{"compound": "orthorhombic CoFe5", "space_group": "#65", "method": "DFT (r2SCAN)", "ε2 at 0.5 eV excluding the intraband (Drude) term": 25, "ε2 at 0.75 eV excluding the intraband (Drude) term": 19, "ε2 at 1 eV excluding the intraband (Drude) term": 19, "ε2 at 1.25 eV excluding the intraband (Drude) term": 22, "ε2 at 1.5 eV excluding the intraband (Drude) term": 21, "ε2 at 2 eV excluding the intraband (Drude) term": 18}
{"compound": "Sc3GeN", "space_group": "Cmcm", "method": "DFT (r2SCAN)", "ε2 at 3 eV excluding the intraband (Drude) term": 11, "ε2 at 5 eV excluding the intraband (Drude) term": 9.6}
{"compound": "La2Ga3Si", "space_group": "P-6m2", "method": "DFT (r2SCAN)", "ε2 at 3 eV excluding the intraband (Drude) term": 14, "ε2 at 5 eV excluding the intraband (Drude) term": 8.7}
{"compound": "orthorhombic Zn2IrSr", "space_group": "#63", "method": "DFT (r2SCAN)", "ε2 at 0.5 eV excluding the intraband (Drude) term": 42, "ε2 at 0.75 eV excluding the intraband (Drude) term": 24, "ε2 at 1 eV excluding the intraband (Drude) term": 20, "ε2 at 1.25 eV excluding the intraband (Drude) term": 22, "ε2 at 1.5 eV excluding the intraband (Drude) term": 22, "ε2 at 2 eV excluding the intraband (Drude) term": 20}
{"compound": "cubic Mn3GeC", "space_group": "#221", "method": "DFT (r2SCAN)", "ε2 at 3 eV excluding the intraband (Drude) term": 14, "ε2 at 5 eV excluding the intraband (Drude) term": 8.5}
{"compound": "orthorhombic Ti6FeN4", "space_group": "#63", "method": "DFT (r2SCAN)", "ε2 at 0.5 eV excluding the intraband (Drude) term": 60, "ε2 at 0.75 eV excluding the intraband (Drude) term": 41, "ε2 at 1 eV excluding the intraband (Drude) term": 32, "ε2 at 1.25 eV excluding the intraband (Drude) term": 33, "ε2 at 1.5 eV excluding the intraband (Drude) term": 27, "ε2 at 2 eV excluding the intraband (Drude) term": 20}
{"compound": "cubic RuCoLa6Ca2", "space_group": "#225", "method": "DFT (r2SCAN)", "ε2 at 3 eV excluding the intraband (Drude) term": 11, "ε2 at 5 eV excluding the intraband (Drude) term": 3.6}
{"compound": "Ni6IrZn", "space_group": "P4/mmm", "method": "DFT (r2SCAN)", "ε2 at 0.5 eV excluding the intraband (Drude) term": 64, "ε2 at 0.75 eV excluding the intraband (Drude) term": 60, "ε2 at 1 eV excluding the intraband (Drude) term": 69, "ε2 at 1.25 eV excluding the intraband (Drude) term": 49, "ε2 at 1.5 eV excluding the intraband (Drude) term": 37, "ε2 at 2 eV excluding the intraband (Drude) term": 25}
{"compound": "A15 vanadium-gallium", "method": "DFT (r2SCAN)", "ε2 at 0.5 eV excluding the intraband (Drude) term": 76, "ε2 at 0.75 eV excluding the intraband (Drude) term": 51, "ε2 at 1 eV excluding the intraband (Drude) term": 41, "ε2 at 1.25 eV excluding the intraband (Drude) term": 35, "ε2 at 1.5 eV excluding the intraband (Drude) term": 28, "ε2 at 2 eV excluding the intraband (Drude) term": 28}
{"compound": "trigonal InZn2Au2Sr", "space_group": "#164", "method": "DFT (r2SCAN)", "ε2 at 0.5 eV excluding the intraband (Drude) term": 42, "ε2 at 0.75 eV excluding the intraband (Drude) term": 26, "ε2 at 1 eV excluding the intraband (Drude) term": 19, "ε2 at 1.25 eV excluding the intraband (Drude) term": 16, "ε2 at 1.5 eV excluding the intraband (Drude) term": 17, "ε2 at 2 eV excluding the intraband (Drude) term": 19}
{"compound": "orthorhombic Al2PtLa", "space_group": "#63", "method": "DFT (r2SCAN)", "ε2 at 3 eV excluding the intraband (Drude) term": 10, "ε2 at 5 eV excluding the intraband (Drude) term": 7.7}
{"compound": "tetragonal SnGa3Rh4", "space_group": "#139", "method": "DFT (r2SCAN)", "ε2 at 3 eV excluding the intraband (Drude) term": 12, "ε2 at 5 eV excluding the intraband (Drude) term": 5.3}
{"compound": "monoclinic BiCoLa4", "space_group": "#12", "method": "DFT (r2SCAN)", "ε2 at 3 eV excluding the intraband (Drude) term": 15, "ε2 at 5 eV excluding the intraband (Drude) term": 7.2}
{"compound": "Mg2In3Sn2", "space_group": "P-1", "method": "DFT (r2SCAN)", "ε2 at 0.5 eV excluding the intraband (Drude) term": 170, "ε2 at 0.75 eV excluding the intraband (Drude) term": 122, "ε2 at 1 eV excluding the intraband (Drude) term": 83, "ε2 at 1.25 eV excluding the intraband (Drude) term": 63, "ε2 at 1.5 eV excluding the intraband (Drude) term": 43, "ε2 at 2 eV excluding the intraband (Drude) term": 23}
{"compound": "tetragonal Sn3Pd4YBa2", "space_group": "#115", "method": "DFT (r2SCAN)", "ε2 at 0.5 eV excluding the intraband (Drude) term": 56, "ε2 at 0.75 eV excluding the intraband (Drude) term": 35, "ε2 at 1 eV excluding the intraband (Drude) term": 25, "ε2 at 1.25 eV excluding the intraband (Drude) term": 24, "ε2 at 1.5 eV excluding the intraband (Drude) term": 22, "ε2 at 2 eV excluding the intraband (Drude) term": 9.5}
{"compound": "tetragonal Mo2La3N6", "space_group": "#139", "method": "DFT (r2SCAN)", "ε2 at 3 eV excluding the intraband (Drude) term": 9.9, "ε2 at 5 eV excluding the intraband (Drude) term": 7.7}